First-principles data

We ran PBEsol on monoclinic In₃Ga₂AlP₆ in No. 5 and found that its electron band mass is 0.11 m_0.
When GaAl2Sb3 in Imm2 is calculated with PBE, the electron band mass is 0.15 m_0.
We ran revTPSS on tetragonal PTO in No. 99 (under biaxial strain of +1.5% in the (001) plane, other dimensions fixed) (remark: doubtful: the result may have an error that comes from the set-up or the analysis) and found that its electron band mass is 0.84 m_0.
We ran PBE on TaVSe5 in Pm (remark: doubtful) and found that its electron band mass is 3.01 m_0.
When trigonal Ga₂AlP₃ in No. 156 is calculated with GLLB-SC, the electron band mass is 0.39 m_0.
When In2AlP2As in P3m1 (+1.5% biaxial strain in the (0001) plane) is calculated with LDA, the electron band mass is 0.05 m_0.
We ran LDA on Rb3CsCl3I in Pm-3m (+2% uniaxial strain along [110], other dimensions held) and found that its electron band mass is 0.37 m_0.
We ran r²SCAN on triclinic Sn₃Ge₃Si₆N₁₆ in No. 1 (under biaxial strain of -0.75% in the (010) plane) and found that its electron band mass is 0.35 m_0.
We ran r²SCAN on tetragonal NaMnBi in No. 129 (under biaxial strain of +1.5% in the (110) plane, other dimensions fixed) (remark: doubtful: the result may have an error that comes from the set-up or the analysis) and found that its electron band mass is 0.12 m_0.
When rhombohedral InGaS₃ in No. 155 (under biaxial strain of -0.8% in the (0001) plane) is calculated with PBEsol, the electron band mass is 0.08 m_0.
We ran GLLB-SC on a two-dimensional structure of ordered MoSe₀.₅S₁.₅ (under an in-plane biaxial strain of -0.8%) and found that its electron band mass is 0.50 m_0.
We ran PBEsol on orthorhombic Cd₄BeSe₂Te₃ in No. 44 and found that its electron band mass is 0.08 m_0.